Calculated properties

TlInO2Cl2 in Pmm2
functional: r²SCAN
magnetic moment: 0.00 Bohr magnetons per atom

Ir₂MnAl in P4/mmm, #123
functional: r²SCAN, by a search for non-collinear orders
net magnetic moment (non-collinear calculation): 0.00 μB per formula unit

PdSi₂Se₅ in Cm, #8
functional: r²SCAN+rVV10
magnetic moment: 0.00 Bohr magnetons per atom

Ba₂AuBi in Fm3̄m, #225
functional: r²SCAN
magnetic moment: 0.00 Bohr magnetons per atom

ilmenite-type MnSnO₃
functional: r²SCAN
enthalpy of formation: -1.87 eV/atom

CsTlSn2Te6 in P1
functional: HSE
computed energy band gap: 1.57 eV

clinocervantite (SbO₂)
functional: HSE
computed energy band gap: 3.49 eV
measured: SbO2 (phase not stated): optical gap 2.95 eV (UV spectroscopy)

Li₄Ca₃Si₂N₆ in C2/m, #12
functional: r²SCAN
enthalpy of formation: -1.15 eV/atom

titanite-type CaAlTaO₅
functional: an optimally tuned hybrid (PBE-based)
tuned fraction of short-range exact exchange: 29.8 %
second central moment of the Wannier function used in the tuning procedure: 1.05 Å²

Lu4HfTl3 in I4/mcm
functional: r²SCAN
enthalpy of formation: -0.30 eV/atom

CoIBr in Pna2₁, #33
functional: r²SCAN
volumetric mass density: 4.29 g/cc
E_coh: 2.90 eV/atom

Rb₂CuMgF₆ in Pmmm, #47
functional: r²SCAN
computed smallest valence-to-conduction band separation at the same k-point: 0.79 eV